Calculated properties

a shorted capacitor of polar (Pca21) HfO2 (001) between Mo(110) electrodes, 8 cation planes thick, bcc Mo strained to fit the film, abrupt single-domain model, polarization counted from cubic fluorite, with 1/2 O added for each outermost cation at its top interface, polarized toward the top interface, planes counted from the interface that the polarization points away from
functional: r2SCAN+rVV10
remark: not checked against measurements
out-of-plane polar cation–anion displacement δz in cation plane 8: 0.27 Å